Within BSE on r2SCAN, the barium palladium sulfide BaPdS2 (No. 63) is found to have a linear dichroism of the S K edge of 0.23 Mb and a depth of the S K edge's first peak under the conduction band by the Bethe-Salpeter equation of 0.3 eV.
4H-SnS2 (P63mc) was studied in BSE on r2SCAN, where its linear dichroism of the S K edge equals 0.19 Mb and its depth of the S K edge's first peak under the conduction band by the Bethe-Salpeter equation equals 0.0 eV.
Cu2ZnSiTeS3 (Cm) was studied in BSE on r2SCAN, where its linear dichroism of the S K edge equals 0.31 Mb and its depth of the S K edge's first peak under the conduction band by the Bethe-Salpeter equation equals -0.6 eV.
the holmium magnesium sulfide Ho4MgS7 (No. 8) was studied in BSE on r2SCAN, where its linear dichroism of the S K edge equals 0.07 Mb and its depth of the S K edge's first peak under the conduction band by the Bethe-Salpeter equation equals -7.2 eV.
Within BSE on r2SCAN, S (No. 154) is found to have a linear dichroism of the S K edge of 0.51 Mb and a depth of the S K edge's first peak under the conduction band by the Bethe-Salpeter equation of 1.7 eV.
Within BSE on r2SCAN, Li2GaBS4 (No. 82) is found to have a linear dichroism of the S K edge of 0.07 Mb and a depth of the S K edge's first peak under the conduction band by the Bethe-Salpeter equation of 1.0 eV.
enargite-type Cu3PS4 was studied in BSE on r2SCAN, where its linear dichroism of the S K edge equals 0.33 Mb and its depth of the S K edge's first peak under the conduction band by the Bethe-Salpeter equation equals 1.0 eV.
Cu2MgSiSe2S2 (No. 5) was studied in BSE on r2SCAN, where its linear dichroism of the S K edge equals 0.23 Mb and its depth of the S K edge's first peak under the conduction band by the Bethe-Salpeter equation equals -3.1 eV.
the potassium silver sulfide KAg3S2 (No. 227) was studied in BSE on r2SCAN, where its linear dichroism of the S K edge equals 0.00 Mb and its depth of the S K edge's first peak under the conduction band by the Bethe-Salpeter equation equals -0.1 eV.
Bi2Sn2S5 (P-3m1) was studied in BSE on r2SCAN, where its linear dichroism of the S K edge equals 0.26 Mb and its depth of the S K edge's first peak under the conduction band by the Bethe-Salpeter equation equals -0.9 eV.
Within BSE on r2SCAN, GeSeS (No. 24) is found to have a linear dichroism of the S K edge of 0.21 Mb and a depth of the S K edge's first peak under the conduction band by the Bethe-Salpeter equation of 0.9 eV.
Within BSE on r2SCAN, MgZnSeS (No. 156) is found to have a linear dichroism of the S K edge of 0.15 Mb and a depth of the S K edge's first peak under the conduction band by the Bethe-Salpeter equation of -2.6 eV.